Computed values

Formula	Space group	Case	Functional	Remark	Result
U2Ni3Al	P63/mmc	-	r²SCAN	doubtful	volume 15.1 Å3/atom
Sr4AlIn3	Pm	-	WC	-	ΔE_f -0.33 eV/atom
orthorhombic MnNi5	Fmmm, orthorhombic	chromium on the manganese site (CrMn) (site 1 of 2), 1 in every 8 substituted	r²SCAN	doubtful	density of states N(E) averaged over approximately E_F ± 0.4 eV 1.037 states/eV per atom; spin polarisation near the Fermi level -63.81 %; net magnetic moment of the simulation cell (spin only) 22.38 μB; maximum local spin moment 3.611 μB
tetragonal BaNb4O6	P4/mmm, tetragonal	lead on the niobium site (PbNb) (5-fold site), 12.5% Pb-doped	PBEsol	-	density of states N(E) averaged over approximately E_F ± 0.4 eV 0.235 states/eV per atom
monoclinic Al2N8Sn3Zn3	Pm, monoclinic	neutral vacant aluminum site (VAl) (site 2 of 2), 32-atom simulation cell, with respect to the elemental phases	PET-OMAD-S (machine-learned potential)	-	formation energy E_f 6.77 eV
tetragonal Cu2Sc2Sn	P4/mbm, tetragonal	(100)-oriented surface, 7.1-Å-thick slab	N12	-	vacuum work function 3.20 eV
CaNbO3	Pnma	-	mBEEF	doubtful: it includes the strain energy of another functional's geometry	ΔE_f -3.04 eV/atom
Rh	Fm-3m	neutral H interstitial, 27-atom cell	LDA	-	density of states N(E) averaged over approximately E_F ± 0.4 eV 1.384 states/eV per atom
rhombohedral LaSe5Y4	R-3m, rhombohedral	(11-20)-oriented surface, 8.1-Å-thick slab	TM	-	vacuum work function 2.88 eV
monoclinic AuCa2P	Cm, monoclinic	-	AFQMC	-	cohesive energy E_c 3.596 eV/atom
tetragonal ordered Mg0.5Zn0.5Se	I-42d, tetragonal	silver on the magnesium site (AgMg), 1 in every 8 substituted	LDA	doubtful	net magnetic moment of the simulation cell (spin only) 0.274 μB; maximum local spin moment 0.052 μB
monoclinic Sc3SeTe2	C2/m, monoclinic	-	PBEsol	-	density of states N(E) averaged over approximately E_F ± 0.4 eV 0.641 states/eV per atom
monoclinic IrLa3Pt	C2/m, monoclinic	-	PBEsol	-	Debye temperature from elastic wave velocities 155.7 K
Rh4NiZnIn2	P4/mmm	-	PBEsol	-	ΔE_f -0.26 eV/atom
rhombohedral Ba5La3S8	R-3m, rhombohedral	chlorine on the sulfur site (ClS) (next to 4 Ba and 2 La), 1 in every 16 substituted	r²SCAN	-	density of states N(E) averaged over approximately E_F ± 0.4 eV 0.396 states/eV per atom
triclinic AgF12Nb2	P-1, triclinic	-	HSE06+D3(BJ)	-	density of states N(E) averaged over approximately E_F ± 0.4 eV 0.188 states/eV per atom